First-principles data

| formula | space group | method | remark | ΔH_mix relative to ZnGeO3 (Pnma) and ZnSiO3 (Pnma) [meV per atom] |
|---|---|---|---|---|
| Zn4Si3GeO12 | P-1, #2 | Hartree-Fock | doubtful: it includes the strain energy of another functional's geometry | 4.950 |